At the HSE12 level, InN₄Sc₃ [Pmmm] (-1.2% biaxial strain in the (010) plane) shows a calculated band gap of 2.17 eV.

According to SCAN, MoNbNi [Ima2] has a calculated band gap of 0.00 eV.